ωB97M-V//ωB97X-D3(BJ) gives the gas-phase dissociation AlMe2(SiMe3) → AlMe2 + SiMe3 (remark: not checked against measurements) a bond strength (BDE, 0 K) of 3.03 eV.

ωB97M-V//r2SCAN+rVV10 gives the reaction Ta(NMe2)5 → Ta(NMe2)4* + NMe2* (Ta(NMe2)5 = pentakis(dimethylamido)tantalum) on a-Al2O3 with an OH site density of 7.2 sites/nm² (simulation cell cross-section 1.11 nm²) (remark: not checked against measurements; one patch of a glass that a learned potential made; other bonds change too; the slab has a lower form) a reaction energy to the adsorbed products relative to the separated reactants (annealed surface) of -2.14 eV.

HSE06 on r2SCAN geometries gives a Zn atom (bonded to 4 O at 1.91 to 2.08 Å) in a-InGaZnO4 cooled at a rate of 270 × 10¹² K/s (defect-free, melt-quenched sample 5) (remark: such values missed their lab check; a learned potential made the glass) a ⁶⁷Zn quadrupole coupling constant (C_Q) of -18.5 MHz.

r2SCAN+rVV10 predicts that a C atom (in a molecule with no bond to the surface; bonded to 3 C and Hf; one of 2 alike) of intact adsorbed Hf(MeCp)2Me(OMe) on am-SiO2 with a surface concentration of 4.1 Si-CH3 moieties per nm² (surface coverage 0.69 nm⁻²) (remark: one small patch, and a learned potential made the glass) has a shortest C–C bond length of 1.41 Å, a largest bond length d(C–C) of 1.49 Å, a r(C-Hf) of 2.55 Å and a Δz above the uppermost heavy atom of the adsorbate-free surface of 3.3 Å.

PBEsol gives aluminum cluster (n = 5) on a bare MgO(100) substrate (prior to any reaction with the substrate) (remark: the same calculation in r2SCAN+rVV10 missed its lab check) an energy of the heaped or upright form less the flat-lying form of -0.43 eV.

DD-RSH-CAM predicts that cobalt at an interstitial site (Co_i) in B20 RuSi (remark: this charge state isn't settled) has a nearest-neighbor Co-Si distance (charge state +1) of 2.08 Å, a nearest-neighbor Co-Si distance (charge state 0) of 2.08 Å and a nearest-neighbor Co-Si distance (charge state -2) of 2.09 Å.

HSE06 predicts that V_O near the Al2O3/4H-SiC(0001) interface (5.3 Å deep in a-Al2O3 on C-face 4H-SiC (000-1), interface 2, 3 Al neighbours) (remark: one site in one model; not converged with the cell's size; a lower structure may be missing; this method missed its lab check) has an effective correlation energy U_eff at charge state +1 of -0.95 eV.

r2SCAN+rVV10 predicts that an unsupported (010) thin film of polar orthorhombic HfO2 (space group Pmn21) with a thickness of 2 metal-atom layers (Miller indices referred to a 3.4 × 5.1 × 3.8 Å cell, clean surface) (remark: not checked against measurements) has an ECoN in cation layer 1 from the surface (mean of both sides) of 4.7.

r2SCAN+rVV10 predicts that titanium-doped HfO2 in the polar Pca2_1 phase, Ti on 6.25% of cation sites ((001) layer biaxially strained by -3%, one Hf30Ti2O64 quasirandom cell, no configurational averaging) has a Bader charge of Ti (average) of 2.36 e, a Bader charge of Hf (average) of 2.72 e and a Bader charge of O (average) of -1.35 e.

r2SCAN ΔSCF on HSE06 geometries predicts that an O atom (bonded to 2 Ga at 1.86 to 1.96 Å and 1 Zn at 1.93 Å; 3.1 Å from the defect's centre; 3.4 Å into the amorphous InGaZnO4 from the interface) at an O vacancy with added 2 F (charge 0; 2.9 Å into the amorphous InGaZnO4 from the interface) in a stack of atomistic model 2 of the all-amorphous SiO2-on-InGaZnO4 stack (remark: atoms' shifts narrowly missed their lab check; one small model of the interface; includes a wider rearrangement of the stack) has an O 1s core-level shift relative to the same atom in the defect-free structure of -0.68 eV.

HSE06 on r2SCAN geometries predicts that B replacing Ge at a full screw dislocation in cubic Ge [No. 227] (Burgers vector 1/2⟨110⟩, line along ⟨110⟩, core structure: glide set, reconstructed with a double period, one defect per 16.1 Å of line) (remark: the same calculation in r2SCAN missed its lab check in Si; an electronic state is unsure) has a defect–dislocation interaction energy at defect charge q = -1, with attraction counted as positive of 0.07 eV.

optB88-vdW//rev-vdW-DF2 gives the WO2Cl2 adsorbate on W(110) (remark: the same calculation in rev-vdW-DF2 missed its lab check on binding energies; a pose with a barely broken bond is lower; some starts fell apart, so it may be short-lived) a Gibbs free energy change on adsorption (harmonic) at 200 °C and 10 Pa of -2.67 eV, a Gibbs free energy change on adsorption (harmonic) at 300 °C and 10 Pa of -2.39 eV and a Gibbs free energy change on adsorption (harmonic) at 400 °C and 10 Pa of -2.11 eV.

HSE06+rVV10 on r2SCAN+rVV10 geometries predicts that individual Pt atom on a free-standing graphene membrane with one C vacancy, its 3 undercoordinated neighbours replaced by N (remark: not checked against measurements; assumes that the spin changes freely) has an activation energy for penetration of the sheet from the site where it lands of 2.29 eV.

HSE06 on r2SCAN+rVV10 geometries predicts that a free-standing (011) film of 8 cation layers cut from polar orthorhombic (Pca21) ZrO2 (polar axis c, with 2 × (F⁻ added on the positive face and O replaced by F on the negative face) per 38 Å² cell) (remark: not checked against measurements; it may have no barrier to the lower form; only metastable) has a vacuum-level shift on going from the negatively to the positively polarised face of 0.36 eV.

r2SCAN + T-matrix and Boltzmann transport predicts that arsenic replacing silicon (As_Si) in 3C-SiC [No. 216] (defects of charge +1 at 1 × 10²⁰ cm⁻³, no scattering by free electrons or holes) (remark: this method missed its lab check on dopants that give free carriers; the defect's scattering is probably a little low; may not be converged in the phonon mesh) has a lattice thermal conductivity reduction at 300 K of 47 % and an additional thermal resistivity at 300 K of 1.8 m K/kW.

r2SCAN+rVV10 gives AlCl3 adsorbed on β-Si3N4(0001) bearing 6.0 Si–H bonds and 6.0 NH groups per nm² (undissociated, 0.67 molecules/nm²) a d_min(Al_ads-N_surf) of 2.03 Å, a N-H(surf)···Cl hydrogen bond length (shortest, H···Cl) of 2.51 Å and a largest change in d(Al–Cl) from the free to the adsorbed molecule of 0.066 Å.

transition-state theory on RPBE with r2SCAN+rVV10's prefactor gives a single Al adatom at an A step (with a square microfacet), with Si in every second site of its edge, of Al(111) (remark: the same calculation in r2SCAN+rVV10 missed its lab check on barriers; the adatom is metastable, as it's lower once it enters or rearranges the surface; the added element's arrangement is assumed) a step-down hop rate per path at 25 °C of 2.2e+07 s⁻¹, a step-down hop rate per path at 100 °C of 2.8e+08 s⁻¹, a step-down hop rate per path at 250 °C of 5.3e+09 s⁻¹ and a step-down hop rate per path at 400 °C of 2.7e+10 s⁻¹.

rev-vdW-DF2//r2SCAN+rVV10 predicts that the reaction H2(g) + Cl* → H* + HCl(g) (exchange with a surface group; the molecule's H atom bonds to the surface group's Cl atom, and the rest of the molecule stays on the surface) at a surface Ga atom at the trench's edge on otherwise clean GaAs(001)-β2(2×4) (a neighbouring As bears H, 2.55 nm² cell) (remark: not checked against measurements) has an Ea from the adsorbed state of 1.36 eV, an ETS − E(separated reactants) of 1.29 eV, a reverse activation barrier measured from the adsorbed final state of 0.66 eV and an overall reaction barrier, maximum energy rise from any state to a subsequent state, including product desorption of 1.36 eV.

r2SCAN-D4/SMD//B3LYP-D4 predicts that the aqueous-phase scission of the Si-C linkage by HF with H3O⁺ in the Si(OH)3-CH3 cluster representing a low-κ organosilicate dielectric (3 extra explicit H2O, [preassociated etchant] = 1 M, associative mechanism) (remark: this method missed its lab check; the change with temperature is unreliable) has a log10 of the pseudo-first-order Eyring rate constant per bond in s⁻¹ at 80 °C and 1 mol/L preassociated etchant of -9.9.

TASK on r2SCAN geometries predicts that In2O3:Al (Ia-3, [Al] = 9.5×10²⁰ cm⁻³, 3.12% of In sites) (periodically repeated neutral dopants, site with 6 O neighbors and point symmetry -3, r2SCAN lattice constants of the pristine host, no SOC) (remark: not checked against measurements; another form is close in energy, and other methods may prefer it) has a relative conduction band velocity at EF assuming one electron per dopant (doped over undoped, with the dopant-array band-folding correction) of 0.98, an unfolded CB spectral weight at EF assuming 1 e⁻ per dopant of 99 %, an Al character of the CB (at EF for 1 e⁻ per dopant) of 0.4 % and a projection of the pristine host conduction band onto the atom the dopant replaces, at the Fermi energy assuming one electron per dopant of 1.7 %.

r2SCAN+rVV10//rev-vdW-DF2 gives the reaction cyclo[CH2CH2CH2CH2CH2CH2CHCH]* → cyclo[CH2CH2CH2CHCH2CH2CHCH]* + H* on Ru(0001) (remark: the same calculation in rev-vdW-DF2 missed its lab check) a forward activation barrier from the adsorbed reactant of 0.72 eV and an apparent activation energy relative to the gas-phase reactant of -1.54 eV.

ωB97M(2)//PBE0-D3(BJ) gives the gas-phase reaction SI2 → SI + I (remark: not checked against measurements; spin-orbit coupling is treated only roughly) a bond dissociation enthalpy (BDE) at 298 K of 152.3 kJ mol⁻¹.

binary-encounter-Bethe (BEB) theory on Hartree-Fock orbitals with an ωB97M-V threshold gives gaseous SnMe3Ph (name: trimethyl(phenyl)tin) (remark: not checked against measurements) a Maxwellian EII rate coefficient at kT_e = 2 eV of 8.1e-16 m³/s, a Maxwellian EII rate coefficient at kT_e = 3 eV of 5.9e-15 m³/s, a Maxwellian EII rate coefficient at kT_e = 5 eV of 3.6e-14 m³/s and a Maxwellian EII rate coefficient at kT_e = 10 eV of 1.8e-13 m³/s.

harmonic transition-state theory on RPBE//rev-vdW-DF2 predicts that CH3CH2CH2* → CH3CHCH2* + H* on N/Ti-terminated TiN(100) has a log10 of the forward rate coefficient in s⁻¹ at 200 °C of 1.9, a log10 of the forward rate coefficient in s⁻¹ at 300 °C of 3.9, a log10 of the forward rate coefficient in s⁻¹ at 400 °C of 5.3 and a log₁₀(k_−1/s⁻¹), reverse step, per site with θ = 1 for each reacting adsorbate, T = 300 °C of 9.4.